Computed values

Q: What does r²SCAN give for LaCo4Ru (#65)?
A: The formation energy is 0.01 eV atom⁻¹.

Q: What does PBEsol give for Ta2PtSn3 (#51)?
A: The formation energy is -0.22 eV atom⁻¹.

Task: estimate the r²SCAN result for V2GaSn (#2).
Answer: formation energy -0.19 eV atom⁻¹

Q: What does r²SCAN give for Ir2O3F (#10)?
A: The formation energy is -0.97 eV atom⁻¹.

Q: What does r²SCAN+U give for post-spinel NaCrTiO4?
A: The formation energy is -2.73 eV atom⁻¹.

Q: What does r²SCAN give for Mg2Cr5C3 (#166)?
A: The formation energy is 0.08 eV atom⁻¹.

Q: What does r²SCAN give for HfAl4 (#129) (no spin)?
A: The formation energy is -0.28 eV atom⁻¹.

Q: What does vdW-DF-cx give for CuNbO3 (C2/m)?
A: The formation energy is -2.01 eV atom⁻¹.

Q: What does r²SCAN give for Zn3BN3 (#143)?
A: The formation energy is -0.33 eV atom⁻¹.

Task: estimate the r²SCAN+U result for NaBaWMoO6 (#216).
Answer: formation energy -2.46 eV atom⁻¹

Q: What does r²SCAN give for Bi6TcO12 (#2)?
A: The formation energy is -1.33 eV atom⁻¹.

Q: What does r²SCAN give for WNiCu2 (Pm)?
A: The formation energy is 0.03 eV atom⁻¹.